r2SCAN+rVV10//rev-vdW-DF2 gives Rh(CH2CHCH2)(CO)2* → Rh(CH2CHCH)(CO)2* + H* on Rh(211) precovered with 1.9 CH2CHCH2/nm² (1.07 nm² cell) (remark: the same calculation in rev-vdW-DF2 missed its lab check on clean surfaces' barriers; the layer rearranges into a higher form than its reference, and a lower one may exist; the slab's lower magnetic state isn't used) a forward barrier Ea,fwd, referenced to the adsorbed reactant of 0.26 eV. r2SCAN+rVV10//rev-vdW-DF2 predicts that the reaction SiH3CH3* → SiH2CH3* + H* on Ni/Si-terminated NiSi(111) precovered with 0.6 iPr-dad per nm² (1.54 nm² cell, iPr-dad: 1,4-diisopropyl-1,4-diazabutadiene) (remark: the same calculation in rev-vdW-DF2 missed its lab check on clean surfaces' barriers; an adsorbed state may be short-lived; the saddle is mainly another motion than the bond's breaking) has a forward barrier Ea,fwd, referenced to the adsorbed reactant of 0.16 eV. r2SCAN+rVV10//rev-vdW-DF2 gives the reaction H2O2* → OOH* + H* on Ir(111) precovered with 1.9 (Cp) per nm² (1.61 nm² cell) (remark: the same calculation in rev-vdW-DF2 missed its lab check on clean surfaces' barriers; the layer has a lower arrangement that the search missed) a forward barrier Ea,fwd, referenced to the adsorbed reactant of 0.47 eV. optB88-vdW//rev-vdW-DF2 gives I elimination from adsorbed SiBr2I2 to adsorbed SiBr2I on Si-terminated ZrSi2(021) (lattice axes c < a < b) (remark: the same calculation in rev-vdW-DF2 missed its lab check) a forward barrier Ea,fwd, referenced to the adsorbed reactant of 0.00 eV and an Ea,app (from the gas-phase reactant) of -0.97 eV. optB88-vdW//rev-vdW-DF2 predicts that the reaction CH3CH(CH3)OH* → CH3CH(CH3)O* + H* on Ru(0001) precovered with 1.9 (Cp) per nm² (1.59 nm² cell) (remark: the same calculation in rev-vdW-DF2 missed its lab check on clean surfaces' barriers) has a forward barrier Ea,fwd, referenced to the adsorbed reactant of 0.59 eV. rev-vdW-DF2 gives the reaction TiCpCl3* → TiCl3* + (Cp)* on Al-terminated γ-TiAl(110) precovered with 5.8 C2H5 per nm² (1.37 nm² cell) (remark: this method missed its lab check on clean surfaces' barriers; the surface itself rearranges; the layer rearranges into a higher form than its reference, and a lower one may exist; may include a further rebuilding of the surface; only an estimate, as no saddle converged) a forward barrier Ea,fwd, referenced to the adsorbed reactant of 3.86 eV and an Ea,app (from the gas-phase reactant) of 3.29 eV. r2SCAN+rVV10//rev-vdW-DF2 gives the reaction AlH3F* → AlH2F* + H* on Al/Ru-terminated RuAl(110) (remark: the same calculation in rev-vdW-DF2 missed its lab check; the barrier may be too low, as DFT didn't follow the whole path; the slab's lower magnetic state isn't used) a forward barrier Ea,fwd, referenced to the adsorbed reactant of 0.07 eV. RPBE//rev-vdW-DF2 gives Cl transfer to the surface (SiCl4* → SiCl3* + Cl*) on the Si-terminated TaSi2(10-12) slab with a preadsorbed Ta layer of 17.7 atoms nm⁻² (1.53 nm² cell) (remark: the surface itself rearranges; an adsorbed state may be short-lived; it may split as it lands; the layer has a lower arrangement that the search missed; the path may rise further; only an estimate, as no saddle converged; further bonds break past the saddle; the reactant is unbound in this method, so this means little) a forward barrier Ea,fwd, referenced to the adsorbed reactant of 0.09 eV. optB88-vdW//rev-vdW-DF2 gives CH3OH* → CH3O* + H* on Mo(110) precovered with 4.5 N(CH3)2/nm² (1.12 nm² cell) (remark: the same calculation in rev-vdW-DF2 missed its lab check on clean surfaces' barriers; the layer rearranges into a higher form than its reference, and a lower one may exist) a forward barrier Ea,fwd, referenced to the adsorbed reactant of 0.26 eV and a reverse activation energy relative to the separately adsorbed products of 1.95 eV. optB88-vdW//rev-vdW-DF2 predicts that the reaction Ni(CH2CHCH2)(Cp)* → Ni(CH2CCH2)(Cp)* + H* on Si-terminated NiSi2(111) precovered with 5.2 I per nm² (1.15 nm² cell) (remark: the same calculation in rev-vdW-DF2 missed its lab check on clean surfaces' barriers) has a forward barrier Ea,fwd, referenced to the adsorbed reactant of 1.12 eV. RPBE//rev-vdW-DF2 gives SiHCl3* → SiHCl2* + Cl* on Co/Si-terminated CoSi(100) with 1.9 (Cp) per nm² already adsorbed (1.56 nm² cell) (remark: DFT didn't follow the whole path; the reactant is unbound in this method, so this means little) a forward barrier Ea,fwd, referenced to the adsorbed reactant of 0.53 eV. optB88-vdW//rev-vdW-DF2 gives the reaction Hf(N(CH3)2)CpN* → HfCpN* + N(CH3)2* on Hf/N-terminated HfN(100) (remark: the same calculation in rev-vdW-DF2 missed its lab check) a forward barrier Ea,fwd, referenced to the adsorbed reactant of 1.37 eV. r2SCAN+rVV10//rev-vdW-DF2 predicts that the reaction Ni(iPr-amd)2* → Ni(iPr-amd)* + iPr-amd* on Al/Ni-terminated NiAl(110) precovered with 8.5 H per nm² (1.64 nm² cell, iPr-amd: N,N'-diisopropylacetamidinate) (remark: the same calculation in rev-vdW-DF2 missed its lab check on clean surfaces' barriers; the barrier may be far too high, as the path may not begin at the reactant's lowest pose; the surface itself rearranges; DFT didn't follow the whole path) has a forward barrier Ea,fwd, referenced to the adsorbed reactant of 0.45 eV. optB88-vdW//rev-vdW-DF2 gives SiHI2(ads) → SiHI(ads) + I(ads) on CoSi2(110) with mixed Co/Si termination (remark: the same calculation in rev-vdW-DF2 missed its lab check) a forward barrier Ea,fwd, referenced to the adsorbed reactant of 0.08 eV. r2SCAN+rVV10//rev-vdW-DF2 gives the reaction SiN(CH2CH(CH3)(O))(CH3)2* → dmap* + Si* on Ni(111) (dmap: 1-dimethylamino-2-propoxide) (remark: the same calculation in rev-vdW-DF2 missed its lab check) a forward barrier Ea,fwd, referenced to the adsorbed reactant of 0.44 eV. r2SCAN+rVV10//rev-vdW-DF2 gives the reaction Ta(NH3)Cp(CO)4* → Ta(NH3)Cp(CO)3* + CO* on N-terminated ε-TaN(10-11) (remark: the same calculation in rev-vdW-DF2 missed its lab check) a forward barrier Ea,fwd, referenced to the adsorbed reactant of 0.16 eV. r2SCAN+rVV10//rev-vdW-DF2 predicts that the reaction Pt(CH3)3(Cp)* → Pt(CH3)2(Cp)* + CH3* on Pt(111) (remark: the same calculation in rev-vdW-DF2 missed its lab check) has a forward barrier Ea,fwd, referenced to the adsorbed reactant of 1.33 eV and an Ea,app (from the gas-phase reactant) of -0.33 eV. rev-vdW-DF2 gives the reaction RhCl(CO)2* → RhCl(CO)* + CO* on Al/Rh-terminated RhAl(110) precovered with 15.8 Rh per nm² (1.01 nm² cell) (remark: this method missed its lab check on clean surfaces' barriers; the surface itself rearranges) a forward barrier Ea,fwd, referenced to the adsorbed reactant of 0.22 eV and an Ea,app (from the gas-phase reactant) of -3.80 eV. rev-vdW-DF2 gives SiH2Cl2* → SiHCl2* + H* on the Si-terminated NbSi2(10-12) surface with 7.8 CH3O/nm² preadsorbed (1.53 nm² cell) (remark: this method missed its lab check on clean surfaces' barriers; the surface itself rearranges; an adsorbed state may be short-lived; it may split as it lands; the saddle has no imaginary mode on a rigid slab; the layer rearranges into a higher form than its reference, and a lower one may exist) a forward barrier Ea,fwd, referenced to the adsorbed reactant of 1.39 eV. rev-vdW-DF2 predicts that Cl atom transfer from adsorbed SiCl2F to the Si-terminated Mo5Si3(110) surface, leaving SiClF* (remark: this method missed its lab check) has a forward barrier Ea,fwd, referenced to the adsorbed reactant of 0.31 eV. RPBE//rev-vdW-DF2 predicts that the reaction Cu(dmap)* → Cu(CH3N(CH3)CH2C(CH3)O)* + H* on Al/Cu-terminated θ-CuAl2(101) (dmap: 1-dimethylamino-2-propoxide) (remark: the barrier may be too low, as DFT didn't follow the whole path) has a forward barrier Ea,fwd, referenced to the adsorbed reactant of 1.73 eV. r2SCAN+rVV10//rev-vdW-DF2 gives the reaction Si(CH3)(N(C(CH3)(NCH3))(CH3))* → Me-amd* + SiCH3* on Co(0001) (Me-amd: N,N'-dimethylacetamidinate) (remark: the same calculation in rev-vdW-DF2 missed its lab check) a forward barrier Ea,fwd, referenced to the adsorbed reactant of 0.28 eV. optB88-vdW//rev-vdW-DF2 predicts that PH3(ads) → PH2(ads) + H(ads) on hexagonal MoSi2(10-11) (Si termination) (remark: the same calculation in rev-vdW-DF2 missed its lab check) has a forward barrier Ea,fwd, referenced to the adsorbed reactant of 0.50 eV and an Ea,app (from the gas-phase reactant) of -0.45 eV. optB88-vdW//rev-vdW-DF2 gives the reaction Al(N(CH3)2)(MeCp)* → Al(MeCp)* + N(CH3)2* on Al-terminated D023-ZrAl3(110) (remark: the same calculation in rev-vdW-DF2 missed its lab check) a forward barrier Ea,fwd, referenced to the adsorbed reactant of 0.79 eV.